Calculated properties

crystal  symmetry  case  theory  remark  result
hafnium nitride (HfN)  Fm-3m  free-standing 1.17 nm thick (111) film, 9-atomic-layer slab, Hf termination on both surfaces, 300 K, current ∥ [10-1]  PBEsol + non-self-consistent spin-orbit coupling on rescaled r²SCAN geometries  not checked against measurements; functionals differ widely on its moments  ballistic electrical conductance per unit width with a rigid -0.2 eV shift of the Fermi level 11.3 G₀/nm; ballistic electrical conductance per unit width with a rigid -0.1 eV shift of the Fermi level 12.3 G₀/nm; ballistic electrical conductance per unit width with a rigid +0.1 eV shift of the Fermi level 11.7 G₀/nm; ballistic electrical conductance per unit width with a rigid +0.2 eV shift of the Fermi level 10.6 G₀/nm
titanium monosilicide (TiSi)  Pnma  free-standing 1.75 nm thick (001) film, 28-atomic-layer slab, Si/Ti-terminated on both sides with an as-cut spacing of 1.13 Å to the next Si/Ti layer, transport along [010] at 300 K  r2SCAN  not checked against measurements  ballistic electrical conductance per unit width with a rigid -0.2 eV shift of the Fermi level 7.85 G₀/nm; ballistic electrical conductance per unit width with a rigid -0.1 eV shift of the Fermi level 7.29 G₀/nm; ballistic electrical conductance per unit width with a rigid +0.1 eV shift of the Fermi level 6.09 G₀/nm; ballistic electrical conductance per unit width with a rigid +0.2 eV shift of the Fermi level 6.41 G₀/nm
Al2Sc  Fd-3m  free-standing 0.62 nm thick (110) film, 5 atomic layers, both faces Al-terminated, 300 K, current along [1-10]  RPBE on rescaled r²SCAN geometries  not checked against measurements; functionals differ widely on its moments  ballistic conductance normalised to width 4.96 G₀/nm; ballistic conductance per unit cross-sectional area 0.609 ×10¹⁵ S/m²; ballistic conductance per unit area relative to bulk 1.14; CRTA conductivity divided by the bulk value at identical τ 1.10
Ru2Si  Pnma  free-standing 0.2 nm thick (010) film, 1 atomic layer, 300 K, current along [100]  RPBE on rescaled r²SCAN geometries  not checked against measurements  ballistic electrical conductance per unit width with a rigid -0.2 eV shift of the Fermi level 4.26 G₀/nm; ballistic electrical conductance per unit width with a rigid -0.1 eV shift of the Fermi level 4.26 G₀/nm; ballistic electrical conductance per unit width with a rigid +0.1 eV shift of the Fermi level 2.64 G₀/nm; ballistic electrical conductance per unit width with a rigid +0.2 eV shift of the Fermi level 2.88 G₀/nm
osmium (Os)  P63/mmc  free-standing 0.65 nm thick (0001) film, 3 atomic layers thick, top surface covered by an ordered fluorine overlayer at 7.7 atoms nm⁻², T = 300 K, current ∥ [1-100]  PBEsol on rescaled r²SCAN geometries  not checked against measurements  ballistic electrical conductance per unit width with a rigid -0.2 eV shift of the Fermi level 9.81 G₀/nm; ballistic electrical conductance per unit width with a rigid -0.1 eV shift of the Fermi level 9.48 G₀/nm; ballistic electrical conductance per unit width with a rigid +0.1 eV shift of the Fermi level 9.68 G₀/nm; ballistic electrical conductance per unit width with a rigid +0.2 eV shift of the Fermi level 9.88 G₀/nm
Ni2Al3  P-3m1  free-standing 1.8 nm thick (10-10) film, 16-atomic-layer slab, Al termination on both surfaces, 300 K, current ∥ [0001]  PBEsol on rescaled r²SCAN geometries  not checked against measurements  ballistic conductance normalised to width 8.36 G₀/nm; ballistic conductance per unit cross-sectional area 0.360 ×10¹⁵ S/m²; ballistic conductance per unit area relative to bulk 0.778; CRTA conductivity divided by the bulk value at identical τ 0.640
tantalum nitride (TaN)  P-6m2  free-standing 3.03 nm thick (0001) film, 21-atomic-layer slab, Ta termination on both surfaces, 300 K, current ∥ [11-20]  RPBE on rescaled r²SCAN geometries  not checked against measurements; functionals differ widely on its moments  ballistic electrical conductance per unit width with a rigid -0.2 eV shift of the Fermi level 12.6 G₀/nm; ballistic electrical conductance per unit width with a rigid -0.1 eV shift of the Fermi level 11.4 G₀/nm; ballistic electrical conductance per unit width with a rigid +0.1 eV shift of the Fermi level 7.89 G₀/nm; ballistic electrical conductance per unit width with a rigid +0.2 eV shift of the Fermi level 6.69 G₀/nm
titanium (Ti)  P63/mmc  free-standing 0.76 nm thick (10-10) film, 6 atomic layers thick, both Ti surface layers 0.85 Å above the subsurface layer as cut, current in the [1-210] direction at 300 K  r2SCAN  not checked against measurements; a lower magnetic state may have been missed; the relaxation wasn't fully converged; magnetic here, unlike the bulk, perhaps spuriously; functionals differ widely on its moments  ballistic electrical conductance per unit width with a rigid -0.2 eV shift of the Fermi level 6.47 G₀/nm; ballistic electrical conductance per unit width with a rigid -0.1 eV shift of the Fermi level 5.57 G₀/nm; ballistic electrical conductance per unit width with a rigid +0.1 eV shift of the Fermi level 5.34 G₀/nm; ballistic electrical conductance per unit width with a rigid +0.2 eV shift of the Fermi level 7.08 G₀/nm
PtAl  P213  free-standing 0.73 nm thick (100) film, 6 atomic planes, top and bottom Al/Pt-terminated and truncated 0.92 Å above the next Al/Pt plane, ordered F adatoms on the top face at a coverage of 4.2 nm⁻², 300 K, in-plane transport along the better-conducting <100> axis  r2SCAN  not checked against measurements  ballistic conductance normalised to width 3.61 G₀/nm; ballistic conductance per unit cross-sectional area 0.382 ×10¹⁵ S/m²; ballistic conductance per unit area relative to bulk 1.89; CRTA conductivity divided by the bulk value at identical τ 1.85; ballistic conductance normalized to the clean-film value in the same crystallographic direction 0.808
Ta2Si  I4/mcm  free-standing 1.03 nm thick (100) film, 10 atomic layers, both faces Si-terminated, 300 K, current along [010]  PBEsol on rescaled r²SCAN geometries  not checked against measurements  ballistic conductance normalised to width 3.83 G₀/nm; ballistic conductance per unit cross-sectional area 0.290 ×10¹⁵ S/m²; ballistic conductance per unit area relative to bulk 0.733; CRTA conductivity divided by the bulk value at identical τ 0.606
niobium arsenide (NbAs)  I41md  free-standing 0.68 nm thick (112) film, 6-atomic-layer slab with inequivalent surfaces, ordered Cl overlayer adsorbed on the Nb-terminated top at a coverage of 3.2 atoms nm⁻², current in the [11-1] direction at 300 K  PBEsol on rescaled r²SCAN geometries  not checked against measurements; functionals differ widely on its moments  ballistic conductance normalised to width 2.89 G₀/nm; ballistic conductance per unit cross-sectional area 0.332 ×10¹⁵ S/m²; ballistic conductance per unit area relative to bulk 10.2; CRTA conductivity divided by the bulk value at identical τ 5.29; ratio of majority-spin to total ballistic conductance 54 %; ballistic conductance normalized to the clean-film value in the same crystallographic direction 0.791
osmium monosilicide (OsSi)  Pm-3m  free-standing 1.1 nm thick (111) film, 13-atomic-layer slab, Si termination on both surfaces, 300 K, current ∥ [1-21]  RPBE on rescaled r²SCAN geometries  not checked against measurements  ballistic conductance normalised to width 8.45 G₀/nm; ballistic conductance per unit cross-sectional area 0.588 ×10¹⁵ S/m²; ballistic conductance per unit area relative to bulk 1.21; CRTA conductivity divided by the bulk value at identical τ 0.838
Al3Hf  I4/mmm  free-standing 1.41 nm thick (112) film, D022 structure, 6 atomic layers, 300 K, current along [1-10]  PBEsol on rescaled r²SCAN geometries  not checked against measurements  ballistic conductance normalised to width 6.32 G₀/nm; ballistic conductance per unit cross-sectional area 0.348 ×10¹⁵ S/m²; ballistic conductance per unit area relative to bulk 0.752; CRTA conductivity divided by the bulk value at identical τ 0.351
Cu3Al  Pmmn  free-standing 1.16 nm thick (010) film, with a the shorter of a and b, 9 atomic layers, both terminations Al/Cu, 300 K, current flowing along [001]  RPBE on rescaled r²SCAN geometries  not checked against measurements  ballistic electrical conductance per unit width with a rigid -0.2 eV shift of the Fermi level 13.8 G₀/nm; ballistic electrical conductance per unit width with a rigid -0.1 eV shift of the Fermi level 13.8 G₀/nm; ballistic electrical conductance per unit width with a rigid +0.1 eV shift of the Fermi level 10.8 G₀/nm; ballistic electrical conductance per unit width with a rigid +0.2 eV shift of the Fermi level 11.9 G₀/nm
TiAl  P4/mmm  free-standing 1.39 nm thick (111) film, indices of the four-atom cell, 6 atomic layers, 300 K, current along [11-2]  PBEsol on rescaled r²SCAN geometries  not checked against measurements; a lower magnetic state may have been missed  ballistic conductance normalised to width 8.58 G₀/nm; ballistic conductance per unit cross-sectional area 0.482 ×10¹⁵ S/m²; ballistic conductance per unit area relative to bulk 0.573; CRTA conductivity divided by the bulk value at identical τ 0.359; ratio of majority-spin to total ballistic conductance 55 %
hafnium disilicide (HfSi2)  Cmcm  free-standing 3.89 nm thick (010) film, [100] transport at 300 K, 26 atomic layers, two Si-terminated surfaces with an as-cut outer Si–Hf interlayer distance of 2.10 Å  RPBE on rescaled r²SCAN geometries  not checked against measurements  ballistic conductance normalised to width 17.9 G₀/nm; ballistic conductance per unit cross-sectional area 0.352 ×10¹⁵ S/m²; ballistic conductance per unit area relative to bulk 0.928; CRTA conductivity divided by the bulk value at identical τ 0.786